Simulation summary

r2SCAN ΔSCF on HSE06 geometries gives an O atom (bonded to 2 Al at 1.75 to 1.77 Å with an angle of 110°; 4.8 Å into the amorphous Al2O3 from the interface) in a stack of amorphous HfO2 on amorphous Al2O3 (remark: atoms' shifts narrowly missed their lab check; one small model of the interface; the band offset between the layers probably has the wrong sign) a core-level O 1s binding-energy shift (relative to the mean line inside the amorphous HfO2) of 0.38 eV. one-shot HSE06 on r2SCAN+rVV10 orbitals and geometries predicts that an unsupported (-201) thin film of β-phase (C2/m) Ga2O3 with a thickness of 6 cation layers (Miller indices referred to a 12.2 × 3.0 × 5.8 Å cell, 2×1 surface cell, 6 H2O adsorbed per 45 Å² cell on each surface) (remark: not checked against measurements; some molecules are loosely bound and turn easily; sensitive to the arrangement of H; the k-mesh can miss a band edge) has an ionisation energy (mean of both faces) of 7.94 eV, an electron affinity (mean of both faces) of 3.42 eV and a computed band gap (counting any surface states) of 4.53 eV. DD-PBE0 predicts that O at an interstitial site in amorphous In-Ga-Zn oxide (In:Ga:Zn = 4:1:1 at. ratio) (site that forms a peroxide in charge state 0, with O–In bond lengths of 2.15 and 2.37 Å for one O and 2.15, 2.28 and 2.38 Å for the other) (remark: a learned potential made the glass; not checked against measurements, and a related check on crystals missed; one site in one model) has a transition level below conduction band (0/-2) of 0.75 eV and a transition level above valence band (0/-2) of 2.19 eV. r2SCAN molecular dynamics predicts that one impact of a neutral 5 eV H atom on a-SiO2 with 1.4 free OH/nm² (normal incidence, impact parameters 0.34 Å to O (0.6 Å deep) and 1.46 Å to Si (1.2 Å deep), slab at 0 K, depth measured from the topmost host atom, positive inward) (remark: one trajectory, not a mean; a learned potential made the glass) has a depth of the projectile (at 0.3 fs) of -2.16 Å, a depth of the projectile (at 2.3 fs) of -1.53 Å, a depth of the projectile (at 4.4 fs) of -0.91 Å, a depth of the projectile (at 6.7 fs) of -0.28 Å, a depth of the projectile (at 8.2 fs) of 0.02 Å and a depth of the projectile (at 9.9 fs) of 0.01 Å.